rev-vdW-DF2 run on Cd3Hg3Se2Te3S in Cm (remark: doubtful: it includes the strain energy of another functional's geometry) finished: energy of mixing from Cd3Hg3Se2Te4 and Cd3Hg3Se2S4 in the Cm structure = 11.31 meV/atom